Computed values

Within DFT (PBEsol), diffusion of the pair of substitutional Ti and a vacancy on Al sites along the Σ3 (111)[1-10] symmetric tilt grain boundary in CsCl-type IrAl (remark: not checked against measurements) is found to have an E_segr vs the same defect in bulk IrAl (<0 = bound) of 0.84 eV.